When In4AsSb3 in P3m1 is calculated with BEEF-vdW, the formation enthalpy is -0.11 eV/atom.
When V6WSn in Pm-3 is calculated with GAM, the formation enthalpy is -0.05 eV/atom.
We ran DFT (PBEsol) on Cu2CrGaO4 in C2/m and found that its magnetization M is 0.00 μB/atom.
When SiGe7 in P-4m2 (-3% uniaxial strain along [110], other dimensions held) is calculated with GFN1-xTB (tight binding), the energy difference ΔE with respect to the unstrained lattice is 7.131 meV per atom and the σ (uniaxial, tension positive) is -3.155 GPa.
We ran PBEsol+DMFT on TiGe2O6 in P-31m (on the lattice of ZrGe2O6) and found that its highest long-lived on-site d-electron moment in the paramagnetic (PM) phase is 0.001 μ_B and its highest instantaneous on-site magnetic moment of the d electrons is 1.117 μ_B.
When FrRb2I2Br in Cm is calculated with DFT (r2SCAN), the mean interatomic distance between bromine and its 6 nearest neighbouring atoms is 3.621 Å and the mean interatomic distance between iodine and its 6 nearest neighbouring atoms is 3.762 Å.
When orthorhombic In4NP2As in Pmm2 is calculated with rSCAN (remark: doubtful: it includes the strain energy of another functional's geometry), the formation enthalpy is -0.22 eV/atom.
When MgBi2O6 (P42/mnm) is measured, the optical gap is 1.61 eV (diffuse reflectance). When MgBi2O6 in P-31m is calculated with DFT (r2SCAN), the theoretical minimum vertical band gap is 0.910 eV.
When trigonal TiSb2Rh9 in P-3m1 is calculated with rev-vdW-DF2, the average DOS within approximately ±0.4 eV of the Fermi level is 0.753 states/eV per atom.
When AuGeSb in P3m1 (on the lattice of AuGeAs) is calculated with PET-OMat-S (machine-learned potential) (remark: doubtful: it relaxed to a cell whose proportions differ from the given one's by over 8%; without LO-TO splitting), the top zone-centre optical mode is 170 cm-1.
When 3R-MoSe2 in R3m (-2% uniaxial strain along [11-20]) is calculated with GFN1-xTB (tight binding) (remark: doubtful: it relaxed to a cell whose proportions differ from the given one's by over 8%), the energy difference ΔE with respect to the unstrained lattice is 3.102 meV per atom and the σ (uniaxial, tension positive) is -2.529 GPa.
When Al2Cu (body-centered tetragonal, I4/mcm) is measured, the resistivity is 8 μΩ cm. We ran DFT (PBEsol) on monoclinic Al2Cu in C2/c and found that its resistivity ρ at 300 K is 5.7 μΩ-cm.